DFT results

Q: What does PBE give for NbTaAg<sub>2</sub>O<sub>6</sub> (#5) (in the Na<sub>2</sub>TaNbO<sub>6</sub> lattice)?
A: The theoretical E<sub>gap</sub> is 2.00 eV.

Q: What does BLYP give for CrMoN2 (P-3m1) (+2.25% uniaxial strain along [1-100], other dimensions held)?
A: The theoretical E<sub>gap</sub> is 0.00 eV.

Task: estimate the PBE result for WNb (#141) (-3% equibiaxial strain in (110), other strain components zero).
Answer: theoretical E<sub>gap</sub> 0.00 eV

Task: estimate the r2SCAN+D3(BJ) result for a sheet of In3Ga5Se8 (+2% biaxial strain in its plane).
Answer: theoretical E<sub>gap</sub> 2.02 eV

Task: estimate the HSE06@PBE result for GeSi5N8 (I-4) (+2% biaxial strain in the (001) plane).
Answer: theoretical E<sub>gap</sub> 5.01 eV

Task: estimate the optB88-vdW result for SiSn (#216).
Answer: theoretical E<sub>gap</sub> 0.44 eV

Task: estimate the HSE06@PBE result for SnGeO<sub>4</sub> (#119) (+2.4% axial strain in the [001] direction).
Answer: theoretical E<sub>gap</sub> 2.50 eV

Q: What does PBE give for Sn<sub>2</sub>LaRbO<sub>6</sub> (#123)?
A: The theoretical E<sub>gap</sub> is 1.14 eV.

Task: estimate the HSE06 result for AlInPAs (#156).
Answer: theoretical E<sub>gap</sub> 2.09 eV

Q: What does r2SCAN+D3(BJ) give for Al<sub>2</sub>Ga<sub>2</sub>NAs<sub>3</sub> (#38)?
A: The theoretical E<sub>gap</sub> is 0.00 eV.

Task: estimate the HSE06@PBE result for h-BN (P63/mmc) (-3% uniaxial strain along [1-100]).
Answer: theoretical E<sub>gap</sub> 4.87 eV
As measured, unstrained BN (hexagonal, P63/mmc) has a band gap of 6.4 eV (approximate).

Task: estimate the GW (G0W0@PBE) result for cubic TiSrO<sub>3</sub> (under biaxial strain of +2.4% in the (110) plane).
Answer: theoretical E<sub>gap</sub> 3.05 eV
In the lab, unstrained TiSrO3 (cubic perovskite, Pm-3m) shows a band gap of 3.25 eV.